{"compound": "CoRaCl4", "space_group": "I41/amd, tetragonal", "method": "r²SCAN+U+rVV10", "conduction-band effective mass [m₀]": 31.00}
{"compound": "ZnCuY", "space_group": "Pnma, orthorhombic", "method": "r2SCAN", "shortest Cu–Zn distance [Å]": 2.51, "shortest Y–Cu distance [Å]": 2.91}
{"compound": "Ca4MgTa3N8", "space_group": "R-3m", "method": "r2SCAN", "g(EF) [per eV per atom]": 0.13}
{"compound": "GdYP2O8", "space_group": "I-4m2, tetragonal", "method": "r²SCAN shifted to the HSE06 gap", "lowest photon energy with direct absorption coefficient α_dir ≥ 1 μm⁻¹ [eV]": 7.90, "calculated absorption onset relative to the band gap [eV]": 0.15, "lowest photon energy with direct absorption coefficient α_dir ≥ 10 μm⁻¹ [eV]": 9.35, "direct contribution to the absorption coefficient at 589 nm [per μm]": 0.00, "limiting efficiency of a 0.5-micrometre-thick solar cell based on the direct absorption spectrum [%]": 0.0}
{"compound": "Ir2V4CN", "space_group": "P-3m1, trigonal", "method": "r2SCAN", "C_abs/V of a small sphere in water (400–700 nm) [μm²/μm³]": 9.5, "C_abs/V of a small sphere in water (700–1350 nm) [μm²/μm³]": 3.1}
{"compound": "Zr3NpN6", "space_group": "R-3, rhombohedral", "method": "r2SCAN", "energy above the ground-state hull [meV atom⁻¹]": 0.0, "atomization energy per atom [eV/atom]": 6.70, "ρ_calc [g/cm³]": 7.36, "formation energy per atom including spin-orbit coupling [eV/atom]": -1.710}
{"compound": "Cs3LiTi7O16", "space_group": "P1", "method": "r2SCAN", "calculated smallest valence-to-conduction band separation at the same k-point [eV]": 3.37}
{"compound": "MgAgPO4", "space_group": "I-4, tetragonal", "method": "r2SCAN", "linear pressure coefficient of Eg [meV/GPa]": -3.5, "calculated slope of Eg versus the natural logarithm of volume [eV]": 0.26, "calculated dE_g^dir/d ln V [eV]": -0.30, "bulk modulus under hydrostatic loading [GPa]": 74.5}
{"compound": "C20H28CoNa2O26", "space_group": "P-1, triclinic", "method": "r²SCAN+U+rVV10", "3d-projected electron count per Co site in the occupied bands": 7.2, "centroid of the occupied Co 3d PDOS (E_VBM = 0) [eV]": -1.98, "1s-projected electron count per H site in the occupied bands": 0.4, "centroid of the occupied H 1s PDOS (E_VBM = 0) [eV]": -7.36, "2p-projected electron count per C site in the occupied bands": 2.3, "centroid of the occupied C 2p PDOS (E_VBM = 0) [eV]": -5.55}
{"compound": "GaNiRh2", "space_group": "P4/mmm, tetragonal", "method": "r2SCAN", "EFG tensor eigenvalue Vzz for Rh [×10²¹ V/m²]": 1.54, "EFG asymmetry parameter η at the Rh site": 0.34, "EFG tensor eigenvalue Vzz for Ni [×10²¹ V/m²]": 2.83, "EFG asymmetry parameter η at the Ni site": 0.00, "absolute value of the nuclear quadrupole coupling constant of nickel [MHz]": 11.1, "highest Ni NQR frequency [MHz]": 5.55}
{"compound": "CuCdAsO5H", "space_group": "Pnma, orthorhombic", "method": "r2SCAN", "bulk modulus B [GPa]": 99}
{"compound": "Rh6FeMo3", "space_group": "P21/m, monoclinic", "method": "r2SCAN", "mean atomic volume [Å³ per atom]": 14}